| Crystal | Symmetry | System | Functional | Remark | Result |
|---|---|---|---|---|---|
| (0001)-oriented hexagonal La2O3 with a hydroxylated surface (OH coverage: 10.0 nm⁻²) | - | band of the bend of OH bonded to three La (mixed with the bend of OH bonded to Hf and two La; the 2nd highest in wavenumber of 4 such; 2 modes per cell) at the reacting site before the step O-H* + O-HfCl3* → (O)2HfCl2* + HCl (earlier: HfCl4 binds at O-H and loses Cl as HCl), 1.2 nm² cell | r2SCAN+rVV10 | such values missed their lab check in r2SCAN+rVV10; one of several forms of this termination | intensity-weighted average harmonic wavenumber 619 cm^-1; harmonic wavenumber with deuterium substituted for hydrogen 456 cm^-1 |
| α-GaN | - | P_N-Mn_Ga, charge 0, C3v symmetry, local vibrational mode: the highest of 2, mainly a stretch of Mn-P, in a phonon gap | PBEsol at r2SCAN's lattice | its lab check passed, but had no case like this | vibrational frequency in the harmonic approximation 452 cm^-1 |
| (101) surface of α-cristobalite SiO2 with 4.9 Q³ silanols/nm² | - | band of the antisymmetric Si-O stretch of O bonded to two Si (one mode per cell) at the reacting site before the step O-SiMe3* + MgCp2 → O-Mg(C5H5)* + Si(C5H5)Me3 (earlier: SiMe3(NMe2) binds at O-H and loses NMe2 as HNMe2), 1.6 nm² cell | PBEsol | such values missed their lab check in r2SCAN+rVV10 | vibrational frequency in the harmonic approximation 1055 cm^-1 |
| 4H-SiC | - | S_Si defect, 4H polytype, charge 0, Cs symmetry, local vibrational mode: the 3rd highest of 4 found about its light atoms, mostly of atoms other than the defect's S, in a phonon gap | RPBE at r2SCAN's lattice | its lab check passed, but had no case like this | vibrational frequency in the harmonic approximation 690 cm^-1 |
| zinc-blende GaP | F-43m | Si on Ga's site next to Te on P's site, charge 0, C3v symmetry, local vibrational mode: the highest of 3, 2-fold degenerate | HSE06 at r2SCAN's lattice | - | vibrational wavenumber in the harmonic approximation using a cell with 64 sites and a single k point 464 cm^-1 |
| (-111) facet of monoclinic HfO2 hydroxylated to 2.3 terminal and 2.3 bridging OH sites per nm² | - | band of the C-C stretch of CH3 bonded to C (one mode per cell) at the reacting site after the step O-H* + ZnEt2 → O-ZnEt* + C2H6, 1.3 nm² cell | rev-vdW-DF2 | such values missed their lab check in r2SCAN+rVV10; the product may have lower forms | vibrational frequency in the harmonic approximation 979 cm^-1 |
| monoclinic ZrO2 | No. 14 | Sr_Zr-Si_Zr, charge -2, C1 symmetry, local vibrational mode: the 3rd highest of 3, mainly a stretch of O-Si | r2SCAN | its lab check passed, but had no case like this; the structure may be metastable in r2SCAN | vibrational frequency in the harmonic approximation 864 cm^-1; harmonic wavenumber for ²⁸Si → ³⁰Si isotopic substitution at the Si atom of the defect 859 cm^-1; harmonic vibrational frequency with ¹⁸O substituted for ¹⁶O at an O site 1.66 Å from the defect Si atom 834 cm^-1 |
| hydrogen-terminated silicon (100)-(2×1) with one hydrogen atom at each end of every dimer | - | band of the rock of CH3 bonded to C (mixed with the N-C stretch of CH3 bonded to N; the higher in wavenumber of 2 such; one mode per cell) at the reacting site after the step Si-H* + Hf(NEtMe)4 → Si-Hf(NEtMe)3* + HNEtMe, 1.2 nm² cell | rev-vdW-DF2 | the product may have lower forms | vibrational frequency in the harmonic approximation 1190 cm^-1 |
| β-Si3N4(0001) with 6.0 NH2 and 6.0 NH per nm² | - | band of the wag of NH2 bonded to Si (mixed with the bend of NH bonded to two Si; one mode per cell) at the reacting site after the step Ru(chd)(CO)3 → Ru(chd)(CO)2* + CO (chd = 1,3-cyclohexadiene), 1.5 nm² cell | r2SCAN+rVV10 | such values missed their lab check in r2SCAN+rVV10; the product may have lower forms; less sure, as it couples to atoms that were held | vibrational frequency in the harmonic approximation 710 cm^-1 |
| (0001)-oriented α-Al2O3 with a hydroxylated surface (15.3 bridging OH sites/nm²) | - | band of the bend of OH bonded to two Al (the 2nd highest in wavenumber of 3 such; one mode per cell) at the reacting site before the step O-H* + HfBr4 → O-HfBr3* + HBr, 1.4 nm² cell | r2SCAN+rVV10 | such values missed their lab check in r2SCAN+rVV10; less sure, as it couples to atoms that were held | vibrational frequency in the harmonic approximation 811 cm^-1; harmonic wavenumber with deuterium substituted for hydrogen 641 cm^-1 |
| hafnium zirconium oxide HfZrO4 | No. 7 | Si_Hf-Mg_Hf, polar orthorhombic phase, Hf and Zr in alternate (001) planes, charge -2, C1 symmetry, local vibrational mode: the highest of 3, mainly a stretch of O-Si | PBEsol at r2SCAN's lattice | its lab check passed, but had no case like this | vibrational frequency in the harmonic approximation 971 cm^-1 |
| zinc-blende InP | F-43m | Cd on In's site next to P on In's site, charge -1, C1 symmetry, local vibrational mode: the 2nd highest of 10 | HSE06 at r2SCAN's lattice | - | vibrational wavenumber in the harmonic approximation using a cell with 64 sites and a single k point 408 cm^-1 |
| Ru(0001)-(2×2)-O (hcp hollow, 1/4 ML) | - | band of the symmetric C-H stretch of CH3 bonded to O (one mode per cell) at the reacting site after the step MeOH → OMe* + H* (MeOH dissociates at a bond to H), 1.0 nm² cell | PBEsol | such values missed their lab check in r2SCAN+rVV10; the product may have lower forms | vibrational frequency in the harmonic approximation 2937 cm^-1 |
| Co(0001) (clean) | - | band of the C-N stretch of NH bonded to C and two Co (one mode per cell) at the reacting site after the step aniline → NHPh* + H* (aniline dissociates at a bond to H), 0.8 nm² cell | PBEsol | such values missed their lab check in r2SCAN+rVV10; the product may have lower forms | vibrational frequency in the harmonic approximation 1187 cm^-1 |
| Ir(111) (clean) | - | band of the bend of CH bonded to two C and Ru (mixed with the C-C stretch of CH bonded to two C and Ru; the 4th highest in wavenumber of 6 such; 2 modes per cell) at the reacting site after the step RuCp2 → Ru(C5H5)* + C5H5*, 1.0 nm² cell | r2SCAN+rVV10 | such values missed their lab check in r2SCAN+rVV10; the product may have lower forms | intensity-weighted average harmonic wavenumber 1019 cm^-1; harmonic wavenumber with deuterium substituted for hydrogen 781 cm^-1 |
| Al(111) (clean) | - | band of the C-H stretch of CH3 bonded to N (the lower in wavenumber of 2 such; one mode per cell) at the reacting site after the step SiMe3(NMe2) → SiMe3* + NMe2*, 1.1 nm² cell | PBEsol | such values missed their lab check in r2SCAN+rVV10; the product may have lower forms | vibrational frequency in the harmonic approximation 2846 cm^-1 |